First-principles data

At the DFT-r2SCAN level, HfTiAsP (space group P-6m2) shows a mean Bader basin volume (Hf) of 13.4 Å³, a mean Bader basin volume (Ti) of 10.1 Å³, a mean Bader basin volume (As) of 24.5 Å³ and a mean Bader basin volume (P) of 22.0 Å³.
At the DFT-r2SCAN level, elpasolite Rb2NaYF6 (space group Fm-3m) shows a mean Bader basin volume (Rb) of 25.8 Å³, a mean Bader basin volume (Na) of 7.7 Å³, a mean Bader basin volume (Y) of 11.9 Å³ and a mean Bader basin volume (F) of 16.8 Å³.
According to DFT-r2SCAN, Y2MnSn2 (space group C2/m) has a mean Bader basin volume (Y) of 18.2 Å³, a mean Bader basin volume (Mn) of 19.5 Å³ and a mean Bader basin volume (Sn) of 34.4 Å³.
At the r2SCAN+rVV10 level, K4ZnP2 (space group R-3m) shows a mean Bader basin volume (K) of 25.4 Å³, a mean Bader basin volume (Zn) of 27.6 Å³ and a mean Bader basin volume (P) of 50.0 Å³.
According to DFT-r2SCAN, Rh2TaAl (space group I4/mmm) has a mean Bader basin volume (Rh) of 19.4 Å³, a mean Bader basin volume (Ta) of 13.1 Å³ and a mean Bader basin volume (Al) of 7.0 Å³.
According to DFT-r2SCAN, NaPtO3 (space group R-3) has a mean Bader basin volume (Na) of 8.3 Å³, a mean Bader basin volume (Pt) of 12.1 Å³ and a mean Bader basin volume (O) of 14.1 Å³.
According to DFT-r2SCAN, MnZn4 (space group C2/m) has a mean Bader basin volume (Mn) of 13.2 Å³ and a mean Bader basin volume (Zn) of 14.3 Å³.
At the DFT-r2SCAN level, Co4Rh (space group I4/m) shows a mean Bader basin volume (Co) of 10.8 Å³ and a mean Bader basin volume (Rh) of 15.1 Å³.
According to DFT-r2SCAN, O3-NaScO2 has a mean Bader basin volume (Na) of 7.9 Å³, a mean Bader basin volume (Sc) of 8.4 Å³ and a mean Bader basin volume (O) of 15.1 Å³.
At the DFT-r2SCAN level, Zr4BN (space group Imma) shows a mean Bader basin volume (Zr) of 18.9 Å³, a mean Bader basin volume (B) of 17.6 Å³ and a mean Bader basin volume (N) of 12.7 Å³.
At the r2SCAN+rVV10 level, CsRb2Te2 (space group Cmcm) shows a mean Bader basin volume (Cs) of 46.4 Å³, a mean Bader basin volume (Rb) of 32.2 Å³ and a mean Bader basin volume (Te) of 61.8 Å³.
According to DFT-r2SCAN, Sc2NbCo5Si2 (space group P4/mbm) has a mean Bader basin volume (Sc) of 10.3 Å³, a mean Bader basin volume (Nb) of 14.5 Å³, a mean Bader basin volume (Co) of 15.1 Å³ and a mean Bader basin volume (Si) of 12.8 Å³.
At the r2SCAN+rVV10 level, C28H18N4O4S4 (space group P-1) shows a mean Bader basin volume (C) of 9.5 Å³, a mean Bader basin volume (H) of 6.0 Å³, a mean Bader basin volume (O) of 14.1 Å³, a mean Bader basin volume (N) of 22.3 Å³ and a mean Bader basin volume (S) of 24.2 Å³.
At the DFT-r2SCAN level, MgNb2Ir2 (space group P4/mbm) shows a mean Bader basin volume (Mg) of 7.0 Å³, a mean Bader basin volume (Nb) of 14.7 Å³ and a mean Bader basin volume (Ir) of 24.6 Å³.
At the DFT-r2SCAN level, Fe4CuAl5 (space group P4/mmm) shows a mean Bader basin volume (Fe) of 18.1 Å³, a mean Bader basin volume (Cu) of 17.2 Å³ and a mean Bader basin volume (Al) of 6.9 Å³.
According to DFT-r2SCAN, Rh2PtSb (space group Immm) has a mean Bader basin volume (Rh) of 14.9 Å³, a mean Bader basin volume (Pt) of 17.1 Å³ and a mean Bader basin volume (Sb) of 15.6 Å³.